Simulation summary

Task: estimate the PET-OMAD-S (machine-learned potential) result for CuInSn (space group F-43m).
Answer: shear modulus (Hill average) 18.57 GPa, Young's modulus (Hill average) 50.86 GPa, elastic constant C11 98.49 GPa, elastic constant C12 48.37 GPa, elastic constant C44 15.16 GPa and Poisson's ratio (Hill average) 0.370